Calculated properties

With HSE06-D3(BJ)//r2SCAN+rVV10 with a CCSD(T) cluster correction, we obtain for the reaction O-GeH3* + NH3 → O-GeH2(NH2)* + H2 (co-reactant's ligand exchange; following O-H* + Ge2H6 → O-GeH3* + GeH4; the grafted Ge is bonded to one O of the surface; GeH3 = germyl) on α-cristobalite SiO2(101) surface with 4.9 single silanol groups/nm² (1.63 nm² surface cell) (remark: not checked against measurements) a reactant E_ad (negative for exothermic adsorption) of -0.63 eV, a final-state energy with the by-product desorbed, referenced to the isolated reactants of -0.32 eV, a net energy change for adsorption plus surface reaction, starting from separated reactants and excluding product desorption of -0.39 eV and an energy of desorption of the volatile reaction product of 0.07 eV.
With rev-vdW-DF2//r2SCAN+rVV10, we obtain for the reaction SiF4(g) → SiF3* + F* (dissociative adsorption) at the two atoms of one dimer (bare Ge and bare Ge) on Ge(001)-(2×1) with all other surface sites capped by H (surface cell area 2.56 nm²) (remark: not checked against measurements) a pre-reaction adsorption energy, negative when bound of -0.22 eV and a ΔE_rxn from the separated reactants to the product of -0.38 eV.
With HSE06-D3(BJ)//r2SCAN+rVV10, we obtain for the etch step (*Si)(*SiH)2Si(CH3) + H2O(g) → (*Si)(*SiH)Si(CH3)(OH) + *SiH2 (H2O breaking the Si-Si chain bond) on Si(110), with one H on each top Si atom (1.25 nm² cell) (remark: not checked against measurements) an initial-state adsorption energy E_ad (negative for binding) of -0.17 eV and a reaction energy ΔE_r (product relative to isolated reactants) of 0.79 eV.